DFT results

Calculations on SiF4 adsorbed on the clean Ru(0001) surface (adsorbed without dissociation, 0.99/nm²) with r²SCAN+rVV10 yield a d_min(F_ads···Ru_surf), nonbonded of 3.01 angstrom and a largest change in silicon-fluorine bond length on adsorption of 0.005 angstrom.